First-principles data

At the TM level, the (11-20) surface of TiPtGa (space group P63/mmc) (6.5 Å film) (remark: doubtful: it includes the strain energy of another functional's geometry) shows a surface energy of 2.26 J/m².
At the DFT-r2SCAN level, the (100) surface plane of GaZn3Pt4 (space group No. 139) (4.0 Å slab) shows a surface energy of 1.67 J/m².
According to DFT-PBEsol, the (0001) surface of Fe3Pt (space group R-3m) (4.3 Å film) has a surface energy of 2.50 J/m².
According to DFT-HSE06, the (100) surface plane of In3Ir (space group No. 62) (3.7 Å slab) (remark: doubtful: it includes the strain energy of another functional's geometry) has a surface energy of 0.76 J/m².